Simulation summary

Compound	Space group	System	Functional	Remark	Surface energy [J/m2]
trigonal CuZnTe₂	P3m1	(112̄0) facet, 6.2 Å film	PBEsol+D3(BJ)	doubtful: it includes the strain energy of another functional's geometry	0.7
rhombohedral LiMgH₃	R3̄	(112̄0) facet, 5.0 Å film	WC	doubtful: it includes the strain energy of another functional's geometry	0.6